* thermal ALD of CoSi2 on Si-terminated CoSi2(111) from Co(EtCp)2, then SiH3N(CH3)2, doses: 10 Pa for 2 s then 100 Pa for 10 s, with 5 s purges: a mean-field microkinetic model on RPBE//rev-vdW-DF2 (worse than guessing on published processes) (remark: this model missed its lab check; growth from the precursor alone may be false; the model has no sink for the precursor's carbon, so any that stays limits growth; no growth of CoSi2; that may be false, as this functional puts deposition too far uphill) net Co gain per ALD cycle at a substrate temperature of 100 °C 0.00 atoms/nm², net Si gain per ALD cycle at a substrate temperature of 100 °C 0.00 atoms/nm², net Co gain per ALD cycle at a substrate temperature of 200 °C 0.00 atoms/nm², net Si gain per ALD cycle at a substrate temperature of 200 °C 0.00 atoms/nm², net Co gain per ALD cycle at a substrate temperature of 300 °C 0.00 atoms/nm², net Si gain per ALD cycle at a substrate temperature of 300 °C 0.00 atoms/nm²
* thermal ALD of CoSi on Co/Si-terminated CoSi(100) using Co(CO)3(NO) and then SiH3CH3, doses: 10 Pa for 2 s then 100 Pa for 10 s, with 5 s purges: a mean-field microkinetic model on rev-vdW-DF2 (worse than guessing on published processes) (remark: this model missed its lab check; growth from the precursor alone may be false; the model has no sink for the precursor's carbon, so any that stays limits growth; saturation is unsure, as dense layers rebuild the surface; unlimited, CVD-like growth from an endless supply of gas, off the film's composition, with solid SiO2 favoured; the amount may depend on the film's assumed reach) net Co gain per ALD cycle at a substrate temperature of 300 °C 41 atoms/nm², net Si gain per ALD cycle at a substrate temperature of 300 °C 81 atoms/nm²